First-principles data

[LDA] Ba2Bi2Se5 in P-3m1, neutral Bi-on-Se antisite (next to 6 Ba), 36-atom cell: calculated gap between filled and empty levels = 0.000 eV
[GGA-PBEsol] TiSnS3Se, neutral point defect Sn_Ti (next to 4 S and 2 Se) in a sheet, 36-atom host supercell (remark: doubtful): ionization energy = 5.91 eV
[LDA] Mo2Al in P-3m1, neutral point defect Al_Mo, 27-atom host supercell: density of states within about 0.4 eV of the Fermi level = 0.490 states/eV per atom
[r²SCAN] KBO2 in R-3c, neutral B vacancy, 48-atom cell: calculated gap between filled and empty levels = 1.671 eV
[SevenNet-l3i5 (machine-learned potential)] ScZnGaO4 in R3m, point defect F_O (next to 3 Sc and 1 Zn), on 1 of 16 sublattice sites: substitution energy = 0.08 eV
[GGA-PBEsol] VZn2Ga in P4/mmm, neutral point defect Vac_V, vs. pure elements, 32 atoms/cell: defect formation energy = 0.89 eV
[HISS] NbV3O10 in Pm, point defect Ta_V (site 1 of 3), with 8.33% tantalum: calculated widest gap near the Fermi level = 3.917 eV, calculated gap between filled and empty levels = 3.917 eV
[r²SCAN] metallic silver, point defect Gd_Ag, on 1 of 27 sublattice sites: net spin moment of the cell = 7.197 μB, largest spin moment on one atom = 6.850 μB
[HSE] CaPt2GaSi(100) slab in P4/nmm, 4.1 Å thick (remark: doubtful: it includes the strain energy of another functional's geometry): surface energy = 1.06 J/m2
[HSE] rhombohedral bismuth iron oxide, point defect Cr_Fe, on 1 of 6 sublattice sites: calculated widest gap near the Fermi level = 2.962 eV, calculated gap between filled and empty levels = 2.962 eV, net spin moment of the cell = 2 μB, largest spin moment on one atom = 4.095 μB
[LDA] ScCoAl5 in P4/mmm, Fe substituting for Co, 1 in 4 (remark: doubtful: it includes the strain energy of another functional's geometry): substitution energy = 0.50 eV
[HSE] Zr3W3Al2C4 in P-3m1, point defect Hf_W (6-fold site), on 1 of 12 sublattice sites (remark: doubtful): substitution energy = -2.35 eV
[SG4] Ba2Au4Sn3Sb in C222, K substituting for Ba, 1 in 6 (remark: doubtful: it includes the strain energy of another functional's geometry): substitution energy = 1.85 eV
[HISS] Cu2SiS3(110) slab in Cmc2_1, 10.9 Å thick: calculated band gap = 2.98 eV; vs measured: bulk Cu2SiS3 (phase not stated): band gap 2.56 eV
[r²SCAN] Ir3Ni7 in C2/m, neutral point defect H_i, supercell of 30 atoms, under iridium-rich conditions: defect formation energy = 0.30 eV
[r2SCAN+D3(BJ)-ATM] GaAlSe3, ultrathin sheet: ionization energy = 6.45 eV
[r2SCAN+rVV10] Co4Ga3Sn in R-3m, point defect Si_Sn, on 1 of 4 sublattice sites: substitution energy = -1.36 eV
[WC] LaAu2ZnAl2(11-20) slab in P-3m1, 8.8 Å thick (remark: doubtful): density of states within about 0.2 eV of the Fermi level = 0.601 states/eV per atom
[GGA-PBEsol] In4AsP3S8Se8 in C2: energy of formation = -0.27 eV/atom
[LDA] TiPo(11-20) slab in P6_3/mmc, 5.6 Å thick: surface energy = 0.82 J/m2
[vdW-DF] GaAl7N8 in Amm2, neutral Ga vacancy, 64-atom cell: calculated widest gap near the Fermi level = 3.672 eV, calculated gap between filled and empty levels = 0.000 eV
[GGA-PBEsol] Co8Fe3Ru3Ni2 in Fmm2: density = 10.11 g/cm³, mean distance to the nearest neighbour = 2.463 Å, lattice constant a = 7.039 Å, lattice constant b = 7.041 Å, lattice constant c = 14.04 Å, mean distance from Fe to its 12 nearest neighbours = 2.482 Å
[BEEF-vdW] Ag2Zn7 in P-31m, neutral point defect V_Ag, 27-atom host supercell: density of states within about 0.4 eV of the Fermi level = 0.317 states/eV per atom
[GGA-PBEsol] LaY2Cu in P4/mmm: energy of formation = -0.08 eV/atom
[r²SCAN] ordered In0.6Al0.4Sb in R3m, point defect Sn_Al (site 2 of 2), on 1 of 8 sublattice sites: lattice constant a = 4.558 Å, lattice constant c = 55.57 Å, mean distance from the doped site to its 4 nearest neighbours = 2.896 Å, change in volume per atom = 1.600 %
[optPBE-vdW] Ba2Fe2OSe2F2 in I4/mmm: density of states within about 0.4 eV of the Fermi level = 0.424 states/eV per atom, spin polarisation near the Fermi level = -38.22 %, largest spin moment on one atom = 3.410 μB
[r²SCAN] Ru3Rh2CoAl6 in Immm: density of states within about 0.4 eV of the Fermi level = 0.371 states/eV per atom
[r²SCAN] Hf2TiRu in P4/mmm: volume = 18.3 Å³/atom
[MACE-MPA-0 (machine-learned potential)] ordered SnGe0.5Si1.5N4 in Cc: shear modulus (Hill average) = 66.91 GPa, Young's modulus (Hill average) = 175.6 GPa, highest zone-centre vibration of the computed cell = 851.7 cm⁻¹, energy of mixing from Ge3Si3N8 and Sn3Si3N8 in the Cc structure = -18.45 meV/atom, Poisson's ratio (Hill average) = 0.312, Vickers hardness (empirical estimate) = 10.10 GPa
[WC] FeAuSb4(110) slab in P2/m, 6.3 Å thick: density of states within about 0.2 eV of the Fermi level = 0.461 states/eV per atom
[MS0] Ti4MnAu3 in P4/mmm, Zr substituting for Ti (13-fold site), 25% Zr: density of states within about 0.4 eV of the Fermi level = 0.696 states/eV per atom, spin polarisation near the Fermi level = 6.65 %, net spin moment of the cell = 1.935 μB, largest spin moment on one atom = 0.763 μB
[r2SCAN+rVV10] ZnIn7 in Fm-3m, point defect Ni_Zn, on 1 of 4 sublattice sites: density of states within about 0.4 eV of the Fermi level = 0.475 states/eV per atom